compound, symmetry, theory, optical permittivity ε_opt, index of refraction (n), linear birefringence, reflectance R (hν < Eg), electronic polarisability [Å³ per formula unit]
lanthanum zirconate (La2Zr2O7), "Cmc21, No. 36", HSE06, 4.11, 2.03, 0.044, 0.115, 19.8